Simulation summary

rev-vdW-DF2//r²SCAN+rVV10 predicts that the reaction O-SiH(NMe2)2* + NH2 → O-SiH(NMe2)(NMeCH2)* + NH3 (hydrogen abstraction by a radical; following O-H* + SiH(NMe2)3 → O-SiH(NMe2)2* + HNMe2; the grafted Si is bonded to one O of the surface) on α-cristobalite SiO2(101) surface with 4.9 single silanol groups/nm² (1.63 nm² cell) (remark: not checked against measurements; depends by tenths of an eV on whether the radical is hydrogen-bonded; depends on whether the radical takes a hydrogen bond) has a transition-state energy above the adsorbed reactants of 0.02 eV, a transition-state energy relative to the separated reactants of -0.25 eV, a reverse barrier height measured from the adsorbed product state of 0.70 eV and an overall barrier for reaction and desorption, taken as the largest uphill energy difference from any earlier to any later state of 0.17 eV.
rev-vdW-DF2//r²SCAN+rVV10 gives the etch step (*Si)2(*SiBr)SiBr + HBr(g) → (*Si)2SiBr2 + *SiHBr (HBr breaking the Si-Si dimer bond) on Br-terminated Si(100)-(2×1), one Br per dimer atom (1.18 nm² cell) (remark: r2SCAN+rVV10 missed its lab check on barriers) a ΔE‡ relative to the adsorbed state of 1.88 eV, a transition-state energy relative to the separated reactants of 1.71 eV, a barrier height for the reverse reaction of 1.19 eV and an overall energy barrier (largest energy rise from any state to any later state) of 1.88 eV.